formula & method & specific interfacial energy [J/m2] \\
\hline
YCu2/diamond(110) Schottky junction & r²SCAN & 3.90 \\
PtSi on Ga2AsSb(001) & r²SCAN & 0.53 \\
C49-TiSi2/diamond(110) Schottky junction & r²SCAN & 3.35 \\
La/H-terminated diamond(001) Schottky junction & r²SCAN & 0.92 \\
MgRh/c-BN(001) Schottky junction & r²SCAN & 4.15 \\
Hf5Ge3/AlGaN2(0001) Schottky junction & r²SCAN & 0.78 \\
CaAu5/6H-SiC(0001) Schottky junction & r²SCAN & 1.52 \\
CoAl/AlGaN2(000-1) Schottky junction & r²SCAN & 1.81 \\
ErZn12/Ge(110) Schottky junction & r²SCAN & 0.70 \\
V3Ge/InAs(001) Schottky junction & r²SCAN & 0.99 \\
YS/N-terminated diamond(111) Schottky junction & r²SCAN & 3.44 \\
TaCo3/4H-SiC(0001) Schottky junction & r²SCAN & 1.22 \\
ReB2/α-Ga2O3(0001) Schottky junction & r²SCAN & 0.65 \\
NiB/BP(001) Schottky junction & r²SCAN & 1.23 \\
Gd5Si3/Si(001) Schottky junction & r²SCAN & 0.41 \\
PdGa/ZnTe(110) Schottky junction & r²SCAN & 1.06 \\